the aqueous cleavage of the Si-O bond of Si(OH)3-OSi(OH)3 (a cluster model of SiO2) by water (no further explicit waters, etchant at 1 mol/L, associative path) was studied in LC-ωPBE-D3(BJ)/SMD//B3LYP-D4 (remark: this method missed its lab check), where its Gibbs energy of the reactant complex relative to the separated reactants (25 °C) equals 5.1 kJ/mol, its Gibbs energy of the first transition state relative to the separated reactants (Si-O forms, 25 °C) equals 97.8 kJ/mol, its Gibbs energy of the intermediate relative to the separated reactants (adduct, 25 °C) equals 93.3 kJ/mol, its Gibbs energy of the second transition state relative to the separated reactants (Si-O breaks and H transfer, 25 °C) equals 138.6 kJ/mol and its Gibbs energy of the product complex relative to the separated reactants (25 °C) equals 28.1 kJ/mol.

the aqueous cleavage of the Sn-O bond of Sn(CH3)(OH)2-OSn(OH)2CH3 (a cluster model of a tin-oxo resist) by HF2⁻ (plus 3 explicit H2O, etchant conc. 1 M, route beginning with attachment of the incoming group to the metal) was studied in ωB97M-V/C-PCM//B3LYP-D4 (remark: this method missed its lab check; includes the metal's uptake of water; the metal may hold too few waters; forms with a further bridge, which can be much lower, were left out), where its Gibbs energy of the reactant complex relative to the separated reactants (25 °C) equals 23.7 kJ/mol, its Gibbs energy of the first intermediate relative to the separated reactants (with the bond whole and a new group other than water on the metal, 25 °C) equals -35.0 kJ/mol, its Gibbs energy of the second transition state relative to the separated reactants (Sn-F forms, 25 °C) equals -12.5 kJ/mol, its Gibbs energy of the second intermediate relative to the separated reactants (with the bond whole and a new group other than water on the metal, 25 °C) equals -66.7 kJ/mol, its Gibbs energy of the third transition state relative to the separated reactants (2 H transfers, 25 °C) equals -36.1 kJ/mol and its Gibbs energy of the third intermediate relative to the separated reactants (with the bond whole and a new group other than water on the metal, 25 °C) equals -63.4 kJ/mol.

Within PBE0-D3(BJ)/SMD//B3LYP-D4, the aqueous cleavage of the In-O bond of In(OH)2(H2O)-OSn(OH)3 (a cluster model of an oxide of In, Ga, Zn or Sn, such as IGZO or ITO) by H3PO4 (plus 3 explicit H2O, etchant conc. 1 M, route beginning with attachment of the incoming group to the metal) (remark: this method missed its lab check; includes the metal's uptake of water; the metal may hold too few waters; forms with a further bridge, which can be much lower, were left out) is found to have a Gibbs energy of the reactant complex relative to the separated reactants (25 °C) of -78.5 kJ/mol, a Gibbs energy of the intermediate relative to the separated reactants (with the bond whole and a new group other than water on the metal, 25 °C) of -118.1 kJ/mol, a Gibbs energy of the second transition state relative to the separated reactants (In-O breaks, 25 °C) of -81.8 kJ/mol and a Gibbs energy of the product complex relative to the separated reactants (25 °C) of -88.7 kJ/mol.

Within r2SCAN-D4/SMD//B3LYP-D4, Si–N bond cleavage in Si(OH)$_{3}$-NHCH$_{3}$ (a cluster model of SiCN) by F⁻ in aqueous solution (with 3 extra explicit water molecules and 1 M etchant, via an associative route) (remark: this method missed its lab check) is found to have a Gibbs energy of the reactant complex relative to the separated reactants (25 °C) of 10.9 kJ/mol, a Gibbs energy of the first transition state relative to the separated reactants (Si-F forms, 25 °C) of 35.3 kJ/mol, a Gibbs energy of the first intermediate relative to the separated reactants (adduct, 25 °C) of 30.6 kJ/mol, a Gibbs energy of the second transition state relative to the separated reactants (H transfer, 25 °C) of 26.4 kJ/mol, a Gibbs energy of the second intermediate relative to the separated reactants (adduct, 25 °C) of 8.0 kJ/mol and a Gibbs energy of the third transition state relative to the separated reactants (H transfer, 25 °C) of 8.5 kJ/mol.

the Si–N bond-breaking reaction between HF and Si(NH$_{2}$)$_{2}$-NH in the Si3N4 model ring Si(NH$_{2}$)$_{2}$NH(SiH$_{2}$NH)$_{2}$ under aqueous conditions (with 3 extra explicit water molecules and 1 M etchant, via an associative route) was studied in ωB97M-V/SMD//B3LYP-D4 (remark: this method missed its lab check), where its Gibbs energy of the reactant complex relative to the separated reactants (25 °C) equals -1.4 kJ/mol, its Gibbs energy of the first transition state relative to the separated reactants (Si-F forms, 25 °C) equals 21.4 kJ/mol, its Gibbs energy of the first intermediate relative to the separated reactants (adduct, 25 °C) equals -27.3 kJ/mol, its Gibbs energy of the second intermediate relative to the separated reactants (adduct, 25 °C) equals 14.9 kJ/mol, its Gibbs energy of the third transition state relative to the separated reactants (H transfer, 25 °C) equals 18.7 kJ/mol and its Gibbs energy of the third intermediate relative to the separated reactants (adduct, 25 °C) equals -7.6 kJ/mol.

Within ωB97M-V/SMD//B3LYP-D4, the aqueous cleavage of the In-O bond of In(OH)2(H2O)-OSn(OH)3 (a cluster model of an oxide of In, Ga, Zn or Sn, such as IGZO or ITO) by HF2⁻ (plus 3 explicit H2O, etchant conc. 1 M, route beginning with attachment of the incoming group to the metal) (remark: this method missed its lab check; includes the metal's uptake of water; the metal may hold too few waters; forms with a further bridge, which can be much lower, were left out) is found to have a Gibbs energy of the reactant complex relative to the separated reactants (25 °C) of -67.5 kJ/mol, a Gibbs energy of the first transition state relative to the separated reactants (In-F forms, 25 °C) of -44.7 kJ/mol, a Gibbs energy of the first intermediate relative to the separated reactants (with the bond whole and a new group other than water on the metal, 25 °C) of -107.6 kJ/mol, a Gibbs energy of the second transition state relative to the separated reactants (In-F forms, 25 °C) of -74.9 kJ/mol, a Gibbs energy of the second intermediate relative to the separated reactants (with the bond whole and a new group other than water on the metal, 25 °C) of -110.5 kJ/mol and a Gibbs energy of the product complex relative to the separated reactants (25 °C) of -77.7 kJ/mol.

Within LC-ωPBE-D3(BJ)/SMD//B3LYP-D4, the aqueous cleavage of the Si-Si bond of Si(SiH3)(OH)F-SiH3 (a cluster model of silicon) by water (3 further explicit waters, in pure water, associative path) (remark: this method missed its lab check) is found to have a Gibbs energy of the reactant complex relative to the separated reactants (25 °C) of 11.0 kJ/mol, a Gibbs energy of the first transition state relative to the separated reactants (Si-O forms and 2 H transfers, 25 °C) of 56.8 kJ/mol, a Gibbs energy of the intermediate relative to the separated reactants (adduct, 25 °C) of 57.6 kJ/mol, a Gibbs energy of the second transition state relative to the separated reactants (Si-Si breaks and 3 H transfers, 25 °C) of 94.9 kJ/mol and a Gibbs energy of the product complex relative to the separated reactants (25 °C) of -99.9 kJ/mol.

Within r2SCAN-D4/SMD//B3LYP-D4, Ge-H oxidation of the Ge model cluster GeH(GeH$_{3}$)$_{2}$-H by HO$_{2}$⁻(aq) (1 further explicit water, etchant at 1 mol/L, one-step oxidation) (remark: this method missed its lab check; with so few waters the separated reactants lie too high, so the etchant seems too reactive) is found to have a Gibbs energy of the reactant complex relative to the separated reactants (25 °C) of 28.7 kJ/mol, a Gibbs energy of the transition state relative to the separated reactants (Ge-O forms, H-O forms, Ge-H breaks and O-O breaks, 25 °C) of 78.7 kJ/mol and a Gibbs energy of the product complex relative to the separated reactants (25 °C) of -339.1 kJ/mol.